Computed values

Crystal; System; Method; Remark; Valence band maximum of the slab's upper half relative to vacuum [eV]; LUMO energy of the top half of the slab with respect to the vacuum level [eV]
OH-terminated amorphous Al2O3 (restructured, HF uptake of 0.9 molecules nm⁻²); cell area 1.11 nm²; r2SCAN+rVV10; "a rebuilt layer, which a real surface needn't reach; one patch of a glass that a learned potential made"; -5.93; -1.68
fluorinated monoclinic-phase HfO2(-111) in a rearranged configuration carrying F, with O atoms replaced at an areal density of 3.1 nm⁻², each by 2 F; cell area 1.31 nm²; HSE06//r2SCAN+rVV10; a rebuilt layer, which a real surface needn't reach; -10.86; -3.91
Cl-covered AlN(10-10) at a coverage of 13.0 Cl atoms/nm², starting from the clean surface; cell area 0.93 nm²; HSE06//r2SCAN+rVV10; a rebuilt layer, which a real surface needn't reach; -8.13; -4.22
OH-terminated amorphous SiO2 (restructured, HCl uptake of 2.8 molecules nm⁻²); cell area 1.45 nm²; r2SCAN+rVV10; "a rebuilt layer, which a real surface needn't reach; one patch of a glass that a learned potential made"; -8.09; -2.25